First-principles data

1. splitting of surface-bound CH3CH(CH3)OH into surface-bound CH3CH(CH2)OH and H on the rhodium (111) surface already carrying 1.9 cyclopentadienyl ligands per square nanometer, 1.57 nm² of surface per periodic cell: r²SCAN+rVV10//rev-vdW-DF2 (remark: the same calculation in rev-vdW-DF2 missed its lab check on clean surfaces' barriers; the slab's lower magnetic state isn't used) activation barrier from the adsorbed reactant 0.64 eV
2. reaction MoCp2* → Mo(cyclo[CCHCHCHCH])(Cp)* + H* on Mo/Si-terminated tetragonal MoSi2(110): r²SCAN+rVV10//rev-vdW-DF2 (remark: the same calculation in rev-vdW-DF2 missed its lab check) activation barrier from the adsorbed reactant 0.40 eV
3. reaction Co(acac)3* → Co(acac)2* + acac* on Si-terminated CoSi2(111) precovered with 16.1 Si per nm², 1.49 nm² cell, acac: acetylacetonate: RPBE//rev-vdW-DF2 (remark: the barrier may be far too high, as the path may not begin at the reactant's lowest pose; DFT didn't follow the whole path; the reactant is unbound in this method, so this means little) activation barrier from the adsorbed reactant 0.73 eV
4. decomposition of surface-bound CH3CH(CH3)OH to surface-bound CH3CH(CH3)O and H on Ru(0001) with 5.9 coadsorbed CH3 per nm², 1.02 nm² of surface per periodic cell: optB88-vdW//rev-vdW-DF2 (remark: the same calculation in rev-vdW-DF2 missed its lab check on clean surfaces' barriers) activation barrier from the adsorbed reactant 0.57 eV, energy of the transition state less that on the clean surface, both relative to the gas -0.01 eV
5. CNH(ads) → CN(ads) + H(ads) on RuAl(110) with mixed Al/Ru termination: optB88-vdW//rev-vdW-DF2 (remark: the same calculation in rev-vdW-DF2 missed its lab check) activation barrier from the adsorbed reactant 0.61 eV
6. decomposition HCOOH* → HCO* + OH* at 1.2 PhEt nm⁻² precoverage on Mo(321), 1.67 nm² cell, PhEt: ethylbenzene: rev-vdW-DF2 (remark: this method missed its lab check on clean surfaces' barriers) activation barrier from the adsorbed reactant 0.25 eV, reverse activation barrier from the separately adsorbed products 1.97 eV
7. reaction Ir(EtCp)(cod)* → Ir(EtCp)* + cod* on Ir(211) precovered with 7.7 CO per nm², 1.82 nm² cell, cod: 1,5-cyclooctadiene: r²SCAN+rVV10//rev-vdW-DF2 (remark: the same calculation in rev-vdW-DF2 missed its lab check on clean surfaces' barriers; the path may rise further; only an estimate, as no saddle converged) activation barrier from the adsorbed reactant 3.56 eV, energy of the transition state relative to the gas-phase reactant 1.24 eV
8. cyclo[C(CH3)CH2CH2CH2CH]* → cyclo[C(CH3)CH2CH2CHCH]* + H* on Hf/N-terminated HfN(100): RPBE//rev-vdW-DF2 (remark: the reactant is unbound in this method, so this means little) activation barrier from the adsorbed reactant 0.95 eV
9. surface reaction Ni(CH2CHCH2)2(ads) → Ni(CH2CHCH2)(CH2CHCH)(ads) + H(ads) on Al/Ni-terminated NiAl(110) with 22.4 Ni adatoms per nm², 0.94 nm² of surface per periodic cell: r²SCAN+rVV10//rev-vdW-DF2 (remark: the same calculation in rev-vdW-DF2 missed its lab check on clean surfaces' barriers; the surface itself rearranges; may include the slab's own magnetism; the layer rearranges into a higher form than its reference, and a lower one may exist; an adsorbed state may be short-lived) activation barrier from the adsorbed reactant 0.99 eV
10. SiH3SiH2SiH2* → SiH3SiH2* + SiH2* step on the Ni/Si-terminated NiSi(010) slab (bulk axes ordered b < a < c): optB88-vdW//rev-vdW-DF2 (remark: the same calculation in rev-vdW-DF2 missed its lab check; an adsorbate has partly split; the barrier may be far too high, as the path may not begin at the reactant's lowest pose) activation barrier from the adsorbed reactant 0.81 eV
11. SiCl4* → SiCl3* + Cl* on a CoSi(100) slab (Co/Si-terminated) with a preadsorbed Cl coverage of 6.8 nm⁻², 1.17 nm² of surface per periodic cell: r²SCAN+rVV10//rev-vdW-DF2 (remark: the same calculation in rev-vdW-DF2 missed its lab check on clean surfaces' barriers; the surface itself rearranges; the layer rearranges into a higher form than its reference, and a lower one may exist; DFT didn't follow the whole path; the slab's lower magnetic state isn't used) activation barrier from the adsorbed reactant 1.87 eV, energy of the transition state relative to the gas-phase reactant 1.46 eV
12. reaction Al(dmap)(CH3)2* → Al(CH3)2* + dmap* on Al/Cu-terminated η2-CuAl(001) (axes b < c < a), dmap: 1-dimethylamino-2-propoxide: optB88-vdW//rev-vdW-DF2 (remark: the same calculation in rev-vdW-DF2 missed its lab check; the barrier may be too low, as DFT didn't follow the whole path) activation barrier from the adsorbed reactant 0.99 eV, energy of the transition state relative to the gas-phase reactant -1.00 eV
13. reaction SiH2Cl2* → SiHCl2* + H* on Si-terminated tetragonal WSi2(112) precovered with 4.0 N(CH3)2 per nm², 1.24 nm² of surface per periodic cell: optB88-vdW//rev-vdW-DF2 (remark: the same calculation in rev-vdW-DF2 missed its lab check on clean surfaces' barriers; the barrier may be too high, as the path starts above the reactants' lowest state) activation barrier from the adsorbed reactant 1.00 eV, reverse activation barrier from the separately adsorbed products 1.58 eV, energy of the transition state relative to the gas-phase reactant 0.54 eV